Crystal, Case, Functional, Remark, Transition-state energy (relative to the separated reactants) [eV], Activation barrier (from the adsorbed state) [eV], "Shift of the transition-state energy by the inhibitor (inhibited less uninhibited surface, each at its best site) [eV]", Reaction energy (from the separated reactants to the adsorbed products) [eV], Reaction energy (from the separated reactants to the separated products) [eV]
"methylated amorphous SiO₂ as a model for SiOCH, with 2.8 Si–CH₃ nm⁻² and 1.4 OH nm⁻²", "reaction O-H* + RuCp2 → O-Ru(C5H5)* + CpH (RuCp2 = bis(cyclopentadienyl)ruthenium) at a full inhibitor layer of (dimethylamino)trimethylsilane (bound by SiMe3(NMe2) + H* → SiC3H9* + C2H7N; 0.7 per nm²), 1.45 nm² cell", HSE06-D3(BJ)//r2SCAN+rVV10, not checked against measurements; one patch of a glass that a learned potential made; the slab may have a lower form, 2.06, 2.77, 0.60, 1.27, 2.60